[DFT (r2SCAN)] amorphous oxide of Ga and Zn in the atomic ratio 1:1, Ga atom (neighbours O at 1.82, 1.86 and 1.95 Å; H at 1.59 Å; nearest metal Zn at 2.95 Å; 1.59 Å from the defect) at an O vacancy holding one H (charge -1; as H on metal; the missing O was bonded to 2 Ga and 1 Zn; nearest metals Ga at 1.9 Å, Zn at 2.1 Å, Ga at 2.6 Å, Zn at 3.0 Å and Zn at 3.1 Å) (remark: not checked against measurements; a learned potential made the glass; metals trap two of the electrons; without the cell's charged background, about 0.2 eV higher per unit of positive charge; with the core hole its sign may differ): initial-state Ga 1s binding-energy shift (relative to its element's mean in the defect-free film) = 0.07 eV, initial-state Ga 1s binding-energy shift (relative to the same atom without the defect) = -0.07 eV
[DFT (r2SCAN)] θ-alumina [C2/m, monoclinic], oxygen vacancy, O site in a shell of 3 Al, mean radius 1.79 Å, charge states +1 and 0 with net moments of 1 μB and 0 μB respectively, the +1 state being metastable (remark: one charge is never the lowest (negative U); such values missed their lab check): relaxation energy (charge +1, from the geometry of charge 0) = 1.46 eV, Huang Rhys factor (charge +1, from the geometry of charge 0) = 27, effective phonon energy (charge +1, along the +1/0 configuration coordinate) = 46 meV, relaxation energy (charge 0, from the geometry of charge +1) = 1.54 eV, Huang Rhys factor (charge 0, from the geometry of charge +1) = 26, effective phonon energy (charge 0, along the +1/0 configuration coordinate) = 51 meV
[PBEsol on r2SCAN+rVV10 geometries] FE ZrO2(001) (Pca2_1) between Si-terminated CoSi2(001) plates with no voltage across them, 8 cation planes in the film, lattice mismatch taken up by straining the CaF2-type CoSi2, sharp-interface monodomain model, polarization relative to the cubic fluorite parent (remark: the same calculation in r2SCAN+rVV10 missed its lab check; includes any change in the interface's bonding): change in the electron barrier on polarization switching (pointing away from the electrode minus toward it) = -0.07 eV
[ωB97M-V//ωB97X-D3(BJ)] gas-phase dissociative ionization e⁻ + Ti(MeCp)H3 → TiH3 + MeCp⁺ + 2 e⁻ (remark: not checked against measurements; unsure, as CCSD(T) disagrees; a ground state's spin is unsure): thermochemical threshold energy at 0 K = 11.79 eV